Within r2SCAN+rVV10, the reaction SiH3CH3(g) → SiH2CH3* + H* (dissociative adsorption; SiH2CH3 goes to the Ge atom and H to the Si atom) at two bonded surface atoms (bare Si and bare Ge) on Si(110) with H termination away from the reaction site (1.25 nm² cell) is found to have a r(Si-Ge), bond formed, in the product geometry of 2.39 Å and a r(H-Si), bond formed, in the product geometry of 1.50 Å.
The reaction Si3H8(g) → SiH(SiH3)2* + H* (dissociative adsorption) at two bonded surface atoms (bare Ge and bare Ge) on Ge(110) with H termination away from the reaction site (1.36 nm² cell) was studied in r2SCAN+rVV10, where its r(Si-Ge), bond formed, in the product geometry equals 2.40 Å and its r(H-Ge), bond formed, in the product geometry equals 1.54 Å.